DFT results

compound	system	functional	remark	Hf-177 isotropic HFCC [MHz]	¹⁷⁷Hf anisotropic hyperfine parameter b (A∥ = a + 2b) [MHz]
ferroelectric orthorhombic HfO2	hafnium vacancy, charge -1, spin 1/2, about C1 symmetry, nucleus: Hf with 7 O at 2.06 to 2.39 Å, 3.23 Å from the atom with the most spin	PBEsol on HSE06 geometries	the state is in doubt; the electron may be partly the host's own; the isotropic part lacks core polarization	-5.89	-0.11